formula & system & theory & remark & initial-state O 1s binding-energy shift (relative to its element's mean in the defect-free film) [eV] & initial-state O 1s binding-energy shift (relative to the same atom without the defect) [eV] \\
\hline
low-density amorphous structure of InGaZnO4 at 5.53 grams per cubic centimetre & O atom (bonded to 1 In and 2 Ga; 2.75 Å from the defect) at an O vacancy holding one H (charge -1; as H on metal; the missing O was bonded to 2 In and 1 Ga; nearest metals In at 1.9 Å, Ga at 1.9 Å, In at 2.1 Å, Zn at 3.9 Å and Zn at 3.9 Å) & r²SCAN & not checked against measurements; a learned potential made the glass; metals trap two of the electrons, and in HSE06 such forms are almost never as stable as charge +1; without the cell's charged background, about 0.2 eV higher per unit of positive charge; with the core hole its sign may differ & -0.11 & -0.24 \\